Calculated properties

Compound; Symmetry; Functional; Widest gap in the phonon density of states [1/cm]
AgIn4MnS8; No. 160; r2SCAN meta-GGA; 8
CaCuO2; No. 63; r2SCAN meta-GGA; 16